Simulation summary

Task: estimate the r²SCAN result for diffusion of the pair of substitutional Sn and a vacancy on Ni sites along the Σ3 (112)[1-10] symmetric tilt grain boundary in CsCl-type NiAl (remark: not checked against measurements).
Answer: E_seg relative to the same defect in bulk NiAl (negative = bound) -1.30 eV

Task: estimate the rev-vdW-DF2//r2SCAN+rVV10 result for the reaction Zr(NMe2)* + 3 F* → Zr vacancy + ZrF3(NMe2)(g) at a top Zr atom (originally bonded to 6 F; already out on the surface, 6.4 Å from its lattice site) on fluorinated m-ZrO2(-111) with 18.0 F/nm² (after surface restructuring, in a cell of 1.33 nm²) (remark: not checked against measurements; includes a rearrangement of the surface; the surface has many rebuilt forms, and lower ones may exist; the surface is metastable, as it has a lower form).
Answer: desorption energy of the etching product 2.27 eV

Task: estimate the r2SCAN + one-dimensional multiphonon theory with HSE06 coupling result for an Al_Ti center in anatase TiO2 (spin-polarized, total moment 2 μB at charge state +1 and 1 μB at charge state 0) (remark: the same atoms are lower as another defect; one charge would lose its carrier to a band; the host also self-traps holes; from an extrapolated curve; such values missed their lab check badly, and real capture can be far faster).
Answer: direct nonradiative multiphonon hole capture cross section at room temperature, initial charge state 0 1e-17 cm²

Q: What does HSE06 at r2SCAN's lattice give for a Sc_Al-B_Al pair in wurtzite AlN [P6_3mc] (Cs-symmetric defect, net charge +1)?
A: The average distance between the defect B atom and 3 neighboring N atoms is 1.510 angstrom.

Task: estimate the PBEsol ΔSCF on r2SCAN+rVV10 geometries result for a C atom (in C2H5; bonded to 2 H and C, and to Si of the surface; one of 3 alike) of reacted AlEt3 (split into Al (on N) and 3 × C2H5 (on Si)) on clean β-Si3N4(0001) surface (at a coverage of 0.67/nm²) (remark: its lab check passed, but had no case like this; the surface is metastable, as it has a lower form; other products may be lower).
Answer: E_B(C 1s) (adsorbate-free surface E_vac = 0, calibrated to one experimental line) 289.78 eV

Q: What does ωB97X-D3(BJ) give for a reaction intermediate of WBr5 + Al(CH3)2Cl → WBr4Cl + Al(CH3)2Br (ligand exchange, gas phase) (doublet, before the old bond breaks but after the new one forms)?
A: The S − ΣS(free reactants) at 298 K, 1 bar is -195.3 J/(mol K), the Hirshfeld group charge Q of the atoms originating from the first reactant is 0.06 e and the integrated spin density on the atoms of reactant 1 is 0.97.

Q: What does optB86b-vdW give for bilayer MoSSe along the AbA BcB → AbA CaC sliding path (bottom layer Se-Mo-S, top layer S-Mo-Se, read upward) (anion sites in capitals, lowest plane first, at a biaxial strain of +2%) (remark: not checked against measurements)?
A: The in-plane lattice parameter a constrained to the monolayer value with the stated strain applied is 3.290 angstrom, the change in the vacuum-to-vacuum electric potential difference, top minus bottom is 153.3 mV, the 2D switchable OOP polarization (half the absolute change in dipole moment per area) is 0.679 pC/m, the monolayer 2D elastic constant C11 is 109.5 N/m and the monolayer 2D elastic constant C12 is 25.3 N/m.

Task: estimate the HSE06 on r2SCAN geometries result for a Ga atom (bonded to 4 O at 1.77 to 1.87 Å) in amorphous In-Ga-Zn-O (In:Ga:Zn = 2:3:1) (pristine, quenched model 7) (remark: such values missed their lab check; a learned potential made the glass).
Answer: nuclear quadrupole coupling constant C_Q of ⁷¹Ga 21.6 MHz